Crystal, Space group, Case, Functional, Result
Ga6Al2N5As3, P1, "Ga_As^0 defect (site 2 of 3), 32 atoms per supercell", HSE06, DOS within ~0.4 eV of EF 0.095 states/eV per atom
LaY5Sb6, C2/m, "(010) slab, film thickness 19.6 Å", r²SCAN, DOS within ~0.2 eV of EF 0.200 states/eV per atom